Computed values

When the (10-11) surface of Ba3Ta2O8 (R-3m) is calculated with G0W0 from r²SCAN, with the vacuum from r²SCAN (remark: about 1.9 eV more on a face of like energy), the ionisation energy by G0W0 at the most stable face is 6.34 eV and the electron affinity by G0W0 at the most stable face is -0.40 eV.
When Zn on Al's site in BeZnAl2As2Te2 (P-421m) is calculated with the study of a defect (r²SCAN, against HSE06's band edges), the defect's formation energy in mid-gap, under the growth that favours it is -0.19 eV.
When YbWO4 (Pbcn) is calculated with r2SCAN, the shear modulus is 44 GPa and the Young's modulus is 117 GPa.
We ran G0W0 from r²SCAN (with r²SCAN's spin-orbit coupling added) on CaPbS2 (R-3m) and found that its calculated least direct gap by G0W0 with spin-orbit coupling is 2.30 eV and its calculated excess of the least direct gap over the band gap by G0W0 with spin-orbit coupling is 0.00 eV.